Computed values

Within rev-vdW-DF2, AlH3(N(CH3)3) adsorbed on Al-terminated Al3Ti(110) precovered with 7.1 CH3 per nm² (surface cell area 1.4 nm²) (remark: an adsorbed state may be short-lived; the layer has a lower arrangement that the search missed; the search may have missed a lower arrangement of the layer; the layer is metastable) is found to have an adsorption-induced work function change of -0.83 eV and a highest harmonic wavenumber of the adsorbate of 3103 cm⁻¹.

Within r²SCAN+rVV10, tricarbonyl(1,3-cyclohexadiene)ruthenium adsorbed on bare W(110) (coverage 0.88 per nm², intact) (remark: partly dissociated, with a bond stretched by over 18%) is found to have a work function change upon adsorption of -0.65 eV.

CH3 adsorbed on Al/Co-terminated CoAl(110) precovered with 7.7 Al(CH3) per nm² (0.91 nm² cell) was studied in rev-vdW-DF2, where its adsorption-induced work function change equals -0.15 eV and its highest harmonic wavenumber of the adsorbate equals 2949 cm⁻¹.

W(NtBu)2(NMe2)2 adsorbed on bare Al(111) (molecular adsorbate, areal density 0.69 nm⁻²) was studied in r²SCAN+rVV10, where its work function change upon adsorption equals -1.27 eV.